First-principles data

We ran optB88-vdW//rev-vdW-DF2 on MoCl4* on NH-precovered Mo(321), 12.6 NH nm⁻² (slab area 1.11 × 10⁻¹⁴ cm² per cell) (remark: the same calculation in rev-vdW-DF2 missed its lab check on clean surfaces; it may split as it lands; an adsorbed state may be short-lived) and found that its adsorption energy penalty vs. the clean surface (positive = weaker binding) is 1.17 eV. We ran rev-vdW-DF2 on atomic H adsorbed on Ru(0001) precovered with 1.3 cod per nm² (1.59 nm² cell, cod: 1,5-cyclooctadiene) (remark: this method missed its lab check on clean surfaces; the clean surface's cell may differ in width) and found that its adsorption energy penalty vs. the clean surface (positive = weaker binding) is 0.00 eV. We ran RPBE//rev-vdW-DF2 on RhCl(PF3)2* on NH-precovered Rh(211), 7.9 NH nm⁻² (slab area 1.78 × 10⁻¹⁴ cm² per cell) (remark: the same calculation in rev-vdW-DF2 missed its lab check on clean surfaces; an adsorbed state may be short-lived; it may split as it lands; a bond is so stretched that an adsorbate may be little more than its pieces) and found that its adsorption energy penalty vs. the clean surface (positive = weaker binding) is 1.06 eV.